Task: estimate the r2SCAN+rVV10 result for monoclinic C9H4I2OS2 [#14].
Answer: formation energy 0.10 eV/atom

Q: What does r2SCAN+rVV10 give for monoclinic PdRuBr6 [#12]?
A: The formation energy is -0.36 eV/atom.

Task: estimate the r2SCAN meta-GGA result for triclinic Pd8GaSe2 [#2].
Answer: formation energy -0.29 eV/atom

Task: estimate the r2SCAN+U result for triclinic V2OF5 [#1].
Answer: formation energy -3.04 eV/atom